r²SCAN+U run on Cu2Fe3P6TeO24 [P1] finished: electrons per atom (filled shells, Te 5s) = 0.7, band centre from the valence band top (filled shells, Te 5s) = -13.61 eV, electrons per atom (filled shells, Te 5p) = 1.3, band centre from the valence band top (filled shells, Te 5p) = -9.80 eV, electrons per atom (filled shells, O 2p) = 5.0, band centre from the valence band top (filled shells, O 2p) = -4.72 eV
r²SCAN+U run on Li3MnV(PO4)3 [P-1] finished: electrons per atom (filled shells, O 2p) = 5.1, band centre from the valence band top (filled shells, O 2p) = -4.07 eV
r²SCAN run on Ag2UO2(SeO3)2 [P21/c] finished: electrons per atom (filled shells, Ag 4d) = 9.9, band centre from the valence band top (filled shells, Ag 4d) = -1.27 eV, electrons per atom (filled shells, U 6d) = 1.7, band centre from the valence band top (filled shells, U 6d) = -4.28 eV, electrons per atom (filled shells, U 5f) = 2.6, band centre from the valence band top (filled shells, U 5f) = -2.54 eV
r²SCAN run on YRu2Al2B [P4/mmm] finished: electrons per atom (filled shells, Y 4d) = 2.0, band centre from the Fermi level (filled shells, Y 4d) = -2.52 eV, electrons per atom (filled shells, Ru 4d) = 7.4, band centre from the Fermi level (filled shells, Ru 4d) = -2.85 eV, electrons per atom (filled shells, Al 3p) = 2.1, band centre from the Fermi level (filled shells, Al 3p) = -3.08 eV
r²SCAN+U run on Cu2PaF8 [Fmm2] finished: electrons per atom (filled shells, Cu 3d) = 9.5, band centre from the valence band top (filled shells, Cu 3d) = -2.83 eV, electrons per atom (filled shells, Pa 6d) = 1.3, band centre from the valence band top (filled shells, Pa 6d) = -6.86 eV, electrons per atom (filled shells, Pa 5f) = 1.3, band centre from the valence band top (filled shells, Pa 5f) = -5.63 eV
r²SCAN run on Ba3Pt7Ag2 [R-3m] finished: electrons per atom (filled shells, Ba 5p) = 6.0, band centre from the Fermi level (filled shells, Ba 5p) = -13.39 eV, electrons per atom (filled shells, Pt 5d) = 9.2, band centre from the Fermi level (filled shells, Pt 5d) = -2.80 eV, electrons per atom (filled shells, Ag 4d) = 9.8, band centre from the Fermi level (filled shells, Ag 4d) = -4.86 eV
r²SCAN run on CaMn2Al10 [Cmcm] finished: electrons per atom (filled shells, Mn 3d) = 6.0, band centre from the Fermi level (filled shells, Mn 3d) = -2.21 eV, electrons per atom (filled shells, Al 3p) = 2.3, band centre from the Fermi level (filled shells, Al 3p) = -3.84 eV
r²SCAN run on Ba2Ta6O15(SeO3)2 [C2/m] finished: electrons per atom (filled shells, O 2p) = 4.9, band centre from the valence band top (filled shells, O 2p) = -2.39 eV
r²SCAN+U run on CaYMn2O6 [Pmn21] finished: electrons per atom (filled shells, Y 4d) = 1.2, band centre from the Fermi level (filled shells, Y 4d) = -4.26 eV, electrons per atom (filled shells, Mn 3d) = 4.9, band centre from the Fermi level (filled shells, Mn 3d) = -4.69 eV, electrons per atom (filled shells, O 2p) = 5.1, band centre from the Fermi level (filled shells, O 2p) = -3.80 eV
r²SCAN run on YScIn [P63/mmc] finished: electrons per atom (filled shells, In 5p) = 2.8, band centre from the Fermi level (filled shells, In 5p) = -1.72 eV
r²SCAN run on Dy6Ni2Ga [Immm] finished: electrons per atom (filled shells, Dy 5d) = 2.1, band centre from the Fermi level (filled shells, Dy 5d) = -1.62 eV, electrons per atom (filled shells, Ni 3d) = 8.8, band centre from the Fermi level (filled shells, Ni 3d) = -2.14 eV, electrons per atom (filled shells, Ga 4s) = 1.2, band centre from the Fermi level (filled shells, Ga 4s) = -6.28 eV
r²SCAN+rVV10 run on C26H29NO6 [P1] finished: electrons per atom (filled shells, C 2p) = 2.8, band centre from the valence band top (filled shells, C 2p) = -5.34 eV, electrons per atom (filled shells, H 1s) = 0.6, band centre from the valence band top (filled shells, H 1s) = -6.06 eV, electrons per atom (filled shells, O 2p) = 4.7, band centre from the valence band top (filled shells, O 2p) = -4.21 eV
r²SCAN run on Ta3NbIn2C2 [P3m1] finished: electrons per atom (filled shells, Ta 5d) = 3.9, band centre from the Fermi level (filled shells, Ta 5d) = -3.52 eV, electrons per atom (filled shells, Nb 4d) = 4.1, band centre from the Fermi level (filled shells, Nb 4d) = -3.22 eV, electrons per atom (filled shells, In 5s) = 1.1, band centre from the Fermi level (filled shells, In 5s) = -6.35 eV
r²SCAN+rVV10 run on CsCa2Br5 [Immm] finished: electrons per atom (filled shells, Cs 5p) = 6.0, band centre from the valence band top (filled shells, Cs 5p) = -6.98 eV, electrons per atom (filled shells, Br 4p) = 5.7, band centre from the valence band top (filled shells, Br 4p) = -1.59 eV
r²SCAN run on Bi6MoO12 [R-3] finished: electrons per atom (filled shells, O 2p) = 5.0, band centre from the valence band top (filled shells, O 2p) = -2.61 eV
r²SCAN run on TlCuHfS3 [Cmcm] finished: electrons per atom (filled shells, Tl 6s) = 1.9, band centre from the valence band top (filled shells, Tl 6s) = -4.84 eV, electrons per atom (filled shells, Tl 6p) = 0.9, electrons per atom (filled shells, Cu 3d) = 9.6, band centre from the valence band top (filled shells, Cu 3d) = -2.41 eV, electrons per atom (filled shells, Hf 5d) = 2.7